Computed values

| crystal | space group | system | functional | remark | result | observed |
|---|---|---|---|---|---|---|
| BN | Fmm2, orthorhombic | two-dimensional crystal, thickness of 4 layers | r²SCAN+rVV10 | - | calculated band gap 4.21 eV | BN (hexagonal, P63/mmc): band gap 5.9 eV (monolayer, 298 K, approximate value) |
| silver arsenide Ag3As | P63cm, hexagonal | - | PBEsol | - | density of states within about 0.4 eV of the Fermi level 0.244 states/eV per atom | - |
| barium zirconium lead oxide Ba2ZrPbO6 | I4/m, tetragonal | - | PBEsol0 | - | calculated band gap 4.39 eV | - |
| galena (PbS) | - | (001) surface, film thickness 11.8 Å | revPBE | doubtful: it includes the strain energy of another functional's geometry | surface energy 0.05 J/m2 | - |
| NaCl-type LuBi | - | (001) surface, film thickness 15.5 Å | PBE | - | surface energy 0.49 J/m2 | - |
| CsRbNi2Cl6 | P-6m2 | - | PBE+U | - | largest spin moment on one atom 1.742 μB | - |
| wurtzite InN | P63mc, hexagonal | (11-20) surface, film thickness 7.1 Å | PBEsol | - | mean distance to the nearest neighbour 2.093 Å; distance between the film's outermost nuclei 5.384 Å; shortest distance between two atoms 2.058 Å | - |
| Cd6S3SeTe2 | P3m1 | - | PBE0 | - | calculated widest gap near the Fermi level 1.503 eV; calculated gap between filled and empty levels 1.503 eV | - |